Relaxed structures from a DFT study of Fe on Ge's site at the perfect screw dislocation in Ge (Fd-3m)

They can include metastable forms and reference structures, such as a clean host or a free molecule. Learned potentials proposed many of the starting structures, and made any amorphous part.

The defect in the dipole's cell (FeGe575, charge -1, net moment 3 μB), relaxed in r2SCAN:
576
Lattice="21.2816 -19.7002 2.0054 20.7081 19.7002 -2.014 0 0 16.0607" pbc="T T T"
Ge 30.182 10.235 -0.989
Ge 27.845 9.468 -0.763
Ge 13.868 6.908 -0.661
Ge 13.871 9.368 -0.729
Ge 25.532 6.191 -0.55
Ge 16.186 10.216 -0.587
Ge 23.178 10.286 -0.562
Ge 16.181 12.68 -0.56
Ge 25.488 13.588 -0.602
Ge 18.556 6.142 -0.487
Ge 20.872 6.984 -0.474
Ge 20.859 9.445 -0.522
Ge 23.166 12.748 -0.514
Ge 18.498 13.517 -0.478
Ge 18.59 3.683 -0.339
Ge 18.468 15.977 -0.347
Ge 20.776 16.827 -0.318
Ge 20.709 19.283 -0.064
Ge 16.448 0.379 -0.03
Ge 40.799 0.41 -0.004
Ge 14.191 -0.476 0.052
Ge 5.836 0.47 0.086
Ge 30.091 0.518 0.3
Ge 35.906 3.578 0.338
Ge 25.751 -3.667 0.412
Ge 14.115 -2.941 0.377
Ge 5.714 2.92 0.374
Ge 28.068 -2.822 0.553
Ge 8.047 3.671 0.63
Ge 11.836 -3.881 0.671
Fe 33.703 2.636 0.707
Ge 8.047 6.151 0.732
Ge 11.828 -6.301 0.754
Ge 30.461 -6.962 0.865
Ge 31.379 6.94 0.915
Ge 10.361 9.426 1.006
Ge 31.367 9.408 0.963
Ge 9.476 -7 1.092
Ge 10.362 6.957 1.089
Ge 32.776 -6.149 1.216
Ge 29.016 6.261 1.231
Ge 12.696 10.205 1.229
Ge 32.76 -3.664 1.302
Ge 29.014 3.84 1.331
Ge 26.683 10.284 1.294
Ge 7.064 -2.778 1.442
Ge 12.755 2.798 1.405
Ge 15.053 6.109 1.396
Ge 17.361 9.408 1.436
Ge 24.354 9.469 1.428
Ge 26.676 12.753 1.351
Ge 14.998 13.529 1.417
Ge 35.065 -2.827 1.536
Ge 22.047 6.168 1.542
Ge 17.372 6.947 1.492
Ge 24.364 7.009 1.466
Ge 19.68 10.248 1.483
Ge 19.666 12.707 1.523
Ge 21.981 13.548 1.517
Ge 4.748 -3.643 1.563
Ge 26.724 2.916 1.601
Ge 15.073 3.647 1.551
Ge 10.755 -0.57 1.676
Ge 19.766 2.858 1.705
Ge 22.073 3.708 1.683
Ge 21.946 16.006 1.658
Ge 34.923 -0.324 1.788
Ge 26.64 0.453 1.921
Ge 17.542 -0.454 2.039
Ge 24.381 -0.398 1.999
Ge 2.285 0.439 1.985
Ge 12.972 0.369 1.966
Ge 19.843 0.403 1.985
Ge 37.282 0.416 1.963
Ge 6.974 -0.342 2.116
Ge 20.028 -16.833 2.27
Ge 22.337 -15.985 2.296
Ge 22.237 -3.698 2.305
Ge 17.595 -2.912 2.28
Ge 24.542 -2.845 2.349
Ge 37.2 2.87 2.296
Ge 22.319 -13.526 2.434
Ge 19.956 -7.001 2.441
Ge 15.287 -3.759 2.386
Ge 4.541 3.74 2.387
Ge 17.654 -12.762 2.481
Ge 24.634 -12.686 2.51
Ge 17.651 -10.305 2.533
Ge 24.633 -10.225 2.545
Ge 19.966 -9.459 2.486
Ge 15.3 -6.217 2.527
Ge 22.268 -6.156 2.451
Ge 15.359 -13.656 2.579
Ge 26.955 -6.921 2.619
Ge 10.625 -2.896 2.617
Ge 32.502 3.651 2.631
Ge 12.989 -9.506 2.744
Ge 26.95 -9.38 2.685
Ge 12.989 -7.055 2.747
Ge 29.307 -3.648 2.691
Ge 29.292 -6.122 2.811
Ge 9.202 3.007 2.763
Ge 30.096 0.622 2.947
Ge 32.529 6.095 2.876
Ge 9.104 0.596 3.048
Ge 30.182 10.254 3.029
Ge 33.977 -7.038 3.221
Ge 8.301 -6.138 3.169
Ge 11.551 6.117 3.168
Ge 8.315 -3.661 3.285
Ge 31.617 -2.876 3.343
Ge 30.201 3.032 3.287
Ge 11.555 3.645 3.315
Ge 27.854 7.012 3.298
Ge 13.864 9.406 3.29
Ge 27.849 9.473 3.282
Ge 13.875 6.938 3.36
Ge 16.186 10.234 3.419
Ge 23.175 10.277 3.45
Ge 16.17 12.7 3.44
Ge 25.485 13.575 3.399
Ge 36.255 -3.694 3.539
Ge 18.549 6.133 3.524
Ge 25.53 6.198 3.472
Ge 20.866 6.977 3.536
Ge 20.856 9.437 3.489
Ge 23.165 12.737 3.496
Ge 18.491 13.527 3.535
Ge 3.543 -2.838 3.631
Ge 16.267 2.818 3.619
Ge 25.549 3.739 3.602
Ge 38.576 -2.889 3.676
Ge 23.242 2.893 3.715
Ge 18.579 3.672 3.671
Ge 18.46 15.988 3.666
Ge 20.77 16.832 3.699
Ge 38.517 -0.43 3.91
Ge 27.976 -0.336 3.876
Ge 3.377 -0.393 3.981
Ge 21.005 -0.421 4.025
Ge 16.31 0.371 3.991
Ge 23.289 0.438 3.994
Ge 33.952 0.433 3.993
Ge 40.825 0.41 3.978
Ge 20.688 19.286 3.976
Ge 13.991 -0.492 4.101
Ge 5.636 0.457 4.066
Ge 23.517 -16.807 4.274
Ge 18.829 -16.017 4.305
Ge 18.763 -3.733 4.305
Ge 21.069 -2.877 4.281
Ge 31.756 -0.552 4.292
Ge 18.787 -6.192 4.442
Ge 25.743 -3.641 4.423
Ge 14.112 -2.941 4.39
Ge 5.712 2.92 4.389
Ge 36.04 3.645 4.413
Ge 18.836 -13.56 4.462
Ge 25.807 -13.503 4.52
Ge 21.151 -12.719 4.453
Ge 21.142 -10.258 4.496
Ge 23.46 -9.417 4.537
Ge 16.474 -7.035 4.522
Ge 23.453 -6.954 4.484
Ge 28.057 -2.773 4.539
Ge 14.154 -12.807 4.621
Ge 16.475 -9.495 4.555
Ge 25.772 -6.108 4.58
Ge 11.779 -3.693 4.647
Ge 33.693 2.856 4.58
Ge 28.129 -12.687 4.695
Ge 14.163 -10.351 4.699
Ge 28.13 -10.229 4.708
Ge 7.991 3.858 4.684
Ge 11.782 -6.173 4.754
Ge 8.002 6.278 4.762
Ge 30.466 -6.982 4.887
Ge 31.352 6.97 4.919
Ge 30.458 -9.443 4.962
Ge 10.364 9.43 5.023
Ge 31.352 9.427 4.988
Ge 9.468 -6.977 5.116
Ge 10.357 6.968 5.098
Ge 32.819 -6.286 5.217
Ge 32.827 -3.864 5.286
Ge 29.04 6.154 5.267
Ge 12.693 10.215 5.274
Ge 26.663 10.311 5.308
Ge 7.075 -2.821 5.422
Ge 29.018 3.674 5.382
Ge 15.053 6.094 5.408
Ge 17.361 9.409 5.444
Ge 24.347 9.471 5.445
Ge 26.658 12.768 5.372
Ge 12.767 2.76 5.453
Ge 17.372 6.944 5.505
Ge 24.353 7.011 5.482
Ge 19.683 10.246 5.495
Ge 19.67 12.708 5.531
Ge 15.012 13.494 5.454
Ge 21.989 13.551 5.528
Ge 4.755 -3.664 5.563
Ge 35.103 -2.915 5.574
Ge 26.697 2.922 5.63
Ge 15.084 3.625 5.571
Ge 22.037 6.173 5.557
Ge 9.072 0.548 5.689
Ge 19.757 2.861 5.717
Ge 22.064 3.714 5.696
Ge 21.956 16.012 5.666
Ge 35.178 -0.45 5.89
Ge 26.827 0.472 5.9
Ge 17.537 -0.456 6.004
Ge 6.856 -0.391 5.979
Ge 24.511 -0.39 6.008
Ge 19.819 0.405 5.973
Ge 37.44 0.385 5.993
Ge 12.855 0.324 6.13
Ge 2.284 0.436 6.051
Ge 20.028 -16.836 6.267
Ge 22.341 -15.993 6.301
Ge 22.246 -3.689 6.324
Ge 17.586 -2.911 6.286
Ge 37.263 2.828 6.342
Ge 22.327 -13.533 6.447
Ge 15.282 -3.762 6.404
Ge 24.557 -2.837 6.374
Ge 4.539 3.738 6.398
Ge 17.652 -12.756 6.495
Ge 24.642 -12.693 6.526
Ge 17.649 -10.297 6.548
Ge 19.966 -9.454 6.504
Ge 19.959 -6.995 6.46
Ge 15.3 -6.22 6.533
Ge 22.274 -6.149 6.468
Ge 15.333 -13.596 6.597
Ge 24.633 -10.233 6.559
Ge 26.949 -6.951 6.627
Ge 9.203 2.872 6.629
Ge 12.979 -9.502 6.725
Ge 26.958 -9.417 6.692
Ge 12.979 -7.041 6.711
Ge 29.269 -3.658 6.671
Ge 32.504 3.647 6.739
Ge 29.272 -6.13 6.818
Ge 10.628 -3.024 6.78
Ge 31.719 -0.605 6.931
Ge 32.52 6.119 6.86
Ge 30.172 10.257 7.049
Ge 10.725 -0.614 7.064
Ge 8.28 -6.132 7.196
Ge 31.621 -3.016 7.212
Ge 11.53 6.109 7.176
Ge 33.974 -7.028 7.288
Ge 8.276 -3.662 7.335
Ge 11.513 3.635 7.298
Ge 27.836 7.031 7.27
Ge 13.872 9.364 7.299
Ge 27.838 9.481 7.271
Ge 30.193 2.89 7.4
Ge 13.869 6.905 7.368
Ge 16.189 10.209 7.438
Ge 25.488 13.588 7.429
Ge 18.556 6.145 7.543
Ge 25.524 6.196 7.483
Ge 20.859 9.446 7.508
Ge 23.179 10.286 7.469
Ge 16.187 12.668 7.464
Ge 23.165 12.748 7.517
Ge 36.275 -3.749 7.574
Ge 3.565 -2.843 7.635
Ge 16.286 2.828 7.647
Ge 25.53 3.739 7.631
Ge 20.873 6.985 7.558
Ge 18.501 13.511 7.551
Ge 38.58 -2.905 7.707
Ge 23.226 2.893 7.727
Ge 18.592 3.686 7.693
Ge 18.474 15.97 7.683
Ge 20.781 16.823 7.711
Ge 33.852 0.332 7.853
Ge 38.529 -0.452 7.988
Ge 3.518 -0.393 8.003
Ge 20.981 -0.421 8.014
Ge 27.851 -0.386 8.03
Ge 16.449 0.381 8
Ge 23.281 0.435 7.962
Ge 40.811 0.406 8.025
Ge 20.717 19.278 7.967
Ge 14.191 -0.474 8.082
Ge 5.838 0.467 8.115
Ge 23.51 -16.805 8.295
Ge 18.864 -16.021 8.32
Ge 18.755 -3.727 8.317
Ge 21.06 -2.876 8.292
Ge 30.066 0.557 8.312
Ge 25.75 -3.664 8.44
Ge 14.115 -2.939 8.407
Ge 5.715 2.917 8.401
Ge 36.073 3.622 8.423
Ge 18.837 -13.564 8.472
Ge 25.81 -13.504 8.545
Ge 21.152 -12.722 8.462
Ge 21.142 -10.263 8.508
Ge 16.465 -7.032 8.539
Ge 23.45 -6.962 8.5
Ge 18.78 -6.187 8.456
Ge 16.472 -9.492 8.573
Ge 23.459 -9.421 8.55
Ge 25.77 -6.126 8.592
Ge 28.067 -2.816 8.582
Ge 33.759 2.758 8.568
Ge 14.147 -12.778 8.65
Ge 14.145 -10.31 8.713
Ge 11.836 -3.878 8.702
Ge 8.047 3.668 8.658
Ge 28.123 -12.667 8.761
Ge 28.126 -10.213 8.754
Ge 11.827 -6.299 8.784
Ge 8.047 6.148 8.761
Ge 30.46 -6.972 8.895
Ge 31.355 6.968 8.94
Ge 30.462 -9.439 8.978
Ge 10.359 9.419 9.037
Ge 31.361 9.428 9.002
Ge 9.472 -6.985 9.129
Ge 10.361 6.951 9.119
Ge 32.775 -6.169 9.246
Ge 32.774 -3.692 9.34
Ge 29.001 6.278 9.264
Ge 12.696 10.192 9.259
Ge 26.681 10.287 9.332
Ge 12.755 2.799 9.436
Ge 28.993 3.858 9.352
Ge 15.052 6.11 9.428
Ge 26.674 12.756 9.387
Ge 7.065 -2.782 9.474
Ge 17.372 6.948 9.524
Ge 24.365 7.011 9.503
Ge 17.361 9.409 9.469
Ge 24.353 9.471 9.463
Ge 19.68 10.247 9.515
Ge 15.012 13.479 9.459
Ge 21.981 13.548 9.549
Ge 4.747 -3.643 9.594
Ge 35.108 -2.94 9.59
Ge 26.713 2.92 9.635
Ge 15.073 3.647 9.583
Ge 22.047 6.17 9.577
Ge 19.666 12.706 9.556
Ge 10.754 -0.57 9.707
Ge 19.766 2.861 9.741
Ge 22.075 3.709 9.723
Ge 21.946 16.005 9.691
Ge 34.988 -0.495 9.873
Ge 26.635 0.455 9.949
Ge 24.377 -0.398 10.029
Ge 2.291 0.437 10.014
Ge 12.971 0.37 9.997
Ge 19.843 0.405 10.017
Ge 37.306 0.372 10.001
Ge 17.542 -0.452 10.07
Ge 6.973 -0.345 10.148
Ge 20.038 -16.839 10.293
Ge 22.344 -15.986 10.321
Ge 22.235 -3.7 10.335
Ge 17.595 -2.91 10.311
Ge 15.287 -3.757 10.417
Ge 24.54 -2.845 10.378
Ge 37.264 2.821 10.373
Ge 4.544 3.738 10.415
Ge 22.319 -13.528 10.463
Ge 17.656 -12.769 10.508
Ge 24.634 -12.688 10.54
Ge 19.964 -9.463 10.516
Ge 19.953 -7.003 10.471
Ge 22.267 -6.158 10.48
Ge 15.334 -13.61 10.604
Ge 17.646 -10.307 10.562
Ge 24.632 -10.227 10.575
Ge 26.953 -6.926 10.649
Ge 15.301 -6.214 10.558
Ge 10.624 -2.896 10.649
Ge 26.949 -9.383 10.714
Ge 29.306 -3.658 10.714
Ge 32.556 3.628 10.707
Ge 12.988 -9.502 10.776
Ge 12.989 -7.051 10.778
Ge 29.289 -6.13 10.839
Ge 9.2 3.006 10.793
Ge 30.099 0.589 10.945
Ge 32.554 6.096 10.861
Ge 9.102 0.595 11.079
Ge 30.19 10.239 11.079
Ge 8.302 -6.139 11.211
Ge 11.55 6.115 11.2
Ge 33.979 -7.055 11.252
Ge 8.315 -3.661 11.323
Ge 30.208 2.995 11.267
Ge 11.553 3.643 11.346
Ge 27.862 7.012 11.343
Ge 13.863 9.402 11.324
Ge 27.851 9.473 11.32
Ge 31.618 -2.899 11.364
Ge 13.873 6.936 11.393
Ge 25.483 13.576 11.433
Ge 25.537 6.196 11.51
Ge 20.854 9.438 11.522
Ge 16.187 10.224 11.461
Ge 23.173 10.278 11.483
Ge 16.174 12.686 11.491
Ge 23.163 12.738 11.529
Ge 36.283 -3.767 11.59
Ge 25.566 3.738 11.648
Ge 18.548 6.134 11.557
Ge 20.866 6.978 11.57
Ge 18.493 13.522 11.571
Ge 38.586 -2.91 11.712
Ge 3.542 -2.839 11.663
Ge 16.265 2.819 11.651
Ge 18.577 3.673 11.705
Ge 18.463 15.981 11.707
Ge 20.77 16.83 11.734
Ge 23.253 2.893 11.754
Ge 27.973 -0.344 11.898
Ge 38.534 -0.452 11.958
Ge 3.377 -0.394 12.014
Ge 33.971 0.345 11.999
Ge 16.309 0.372 12.022
Ge 23.293 0.438 12.028
Ge 40.836 0.402 12.011
Ge 20.688 19.284 12.015
Ge 13.99 -0.491 12.132
Ge 21.008 -0.42 12.056
Ge 5.636 0.456 12.098
Ge 23.522 -16.809 12.301
Ge 18.867 -16.031 12.34
Ge 18.764 -3.732 12.336
Ge 21.07 -2.877 12.311
Ge 31.744 -0.583 12.305
Ge 14.112 -2.941 12.421
Ge 5.711 2.92 12.421
Ge 18.832 -13.57 12.494
Ge 21.148 -12.724 12.482
Ge 21.14 -10.262 12.526
Ge 23.451 -6.957 12.514
Ge 18.789 -6.191 12.473
Ge 25.742 -3.644 12.45
Ge 36.094 3.628 12.454
Ge 25.807 -13.505 12.55
Ge 16.48 -9.494 12.588
Ge 23.458 -9.42 12.567
Ge 16.475 -7.034 12.552
Ge 25.77 -6.112 12.609
Ge 28.057 -2.782 12.563
Ge 33.783 2.768 12.59
Ge 14.173 -12.797 12.668
Ge 28.128 -12.69 12.724
Ge 14.166 -10.341 12.732
Ge 28.127 -10.233 12.738
Ge 11.779 -3.693 12.679
Ge 7.991 3.858 12.716
Ge 11.782 -6.174 12.787
Ge 8.001 6.278 12.793
Ge 30.461 -6.989 12.917
Ge 30.456 -9.449 12.991
Ge 31.4 6.884 12.976
Ge 31.377 9.372 13.024
Ge 10.356 6.969 13.129
Ge 10.363 9.431 13.054
Ge 9.473 -6.986 13.158
Ge 32.816 -6.301 13.244
Ge 32.823 -3.885 13.313
Ge 29.064 6.133 13.3
Ge 12.692 10.217 13.307
Ge 26.664 10.309 13.343
Ge 29.102 3.656 13.427
Ge 15.051 6.094 13.441
Ge 26.659 12.766 13.404
Ge 7.073 -2.819 13.456
Ge 12.765 2.76 13.484
Ge 17.37 6.942 13.54
Ge 24.355 7.01 13.516
Ge 17.361 9.406 13.483
Ge 24.347 9.47 13.477
Ge 19.682 10.246 13.529
Ge 15.005 13.504 13.496
Ge 4.753 -3.663 13.597
Ge 35.109 -2.962 13.592
Ge 15.081 3.625 13.602
Ge 22.039 6.172 13.588
Ge 19.67 12.707 13.567
Ge 21.988 13.552 13.561
Ge 9.071 0.548 13.721
Ge 19.758 2.86 13.747
Ge 26.749 2.916 13.665
Ge 22.065 3.713 13.728
Ge 21.956 16.013 13.701
Ge 35.187 -0.515 13.908
Ge 26.845 0.465 13.936
Ge 17.537 -0.457 14.034
Ge 6.855 -0.39 14.013
Ge 24.521 -0.39 14.04
Ge 19.82 0.403 14.004
Ge 37.43 0.387 14.017
Ge 2.283 0.436 14.085
Ge 12.854 0.324 14.161
Ge 20.049 -16.845 14.308
Ge 22.353 -15.997 14.332
Ge 17.586 -2.913 14.317
Ge 15.282 -3.765 14.435
Ge 22.249 -3.689 14.355
Ge 24.562 -2.838 14.405
Ge 37.275 2.83 14.415
Ge 4.538 3.739 14.431
Ge 22.326 -13.537 14.477
Ge 17.657 -12.762 14.53
Ge 19.968 -9.456 14.535
Ge 19.96 -6.996 14.491
Ge 22.275 -6.15 14.498
Ge 15.341 -13.608 14.64
Ge 24.64 -12.695 14.555
Ge 17.651 -10.301 14.581
Ge 24.63 -10.237 14.589
Ge 15.3 -6.223 14.565
Ge 26.955 -9.422 14.722
Ge 12.979 -7.045 14.743
Ge 26.944 -6.959 14.656
Ge 29.257 -3.673 14.696
Ge 9.201 2.873 14.661
Ge 12.984 -9.507 14.761
Ge 29.264 -6.139 14.847
Ge 10.627 -3.024 14.811
Ge 32.659 3.469 14.812
Ge 31.725 -0.635 14.925
Ge 32.584 6.004 14.931
Ge 10.725 -0.614 15.094
Ge 8.281 -6.134 15.229
Ge 31.602 -3.032 15.226
Ge 11.53 6.11 15.207
Ge 33.971 -7.024 15.322
Ge 11.512 3.636 15.329
Ge 27.85 7.016 15.302
Ge 8.276 -3.662 15.367
Ge 30.271 2.844 15.471
Ge 36.261 -3.731 15.621
Ge 38.573 -2.897 15.74
Ge 3.563 -2.841 15.668
Ge 33.816 0.467 15.701
Ge 16.284 2.827 15.676
Ge 25.549 3.733 15.655
Ge 23.238 2.891 15.752
Ge 3.516 -0.392 16.037
Ge 20.984 -0.421 16.043
Ge 38.512 -0.443 16.02
Ge 23.286 0.434 15.992
Ge 27.864 -0.392 16.07
Ge 23.511 -16.806 16.332
Ge 18.869 -16.025 16.346
Ge 18.756 -3.727 16.347
Ge 21.063 -2.876 16.322
Ge 18.84 -13.567 16.509
Ge 21.152 -12.723 16.492
Ge 21.143 -10.264 16.54
Ge 23.45 -6.963 16.531
Ge 18.781 -6.188 16.487
Ge 25.81 -13.502 16.576
Ge 16.475 -9.494 16.605
Ge 23.458 -9.422 16.581
Ge 16.466 -7.034 16.569
Ge 25.769 -6.128 16.623
Ge 14.17 -12.788 16.704
Ge 14.15 -10.318 16.746
Ge 28.124 -12.664 16.792
Ge 28.126 -10.21 16.785
Ge 30.463 -9.432 17.009
